Q: What does r2SCAN on r2SCAN+rVV10 geometries give for a Ru atom (in HO3Ru; bonded to 3 O, and to 2 Ge of the surface) of reacted RuO4 (split into GeHO3Ru (with GeH from the slab, on Ge) and O (on Ge)) on Ge(100)-(2×1), with one H on each dimer atom (coverage 0.78 per nm²) (remark: other products may be lower)?
A: The Bader charge of Ru (ground state) is 1.13 e.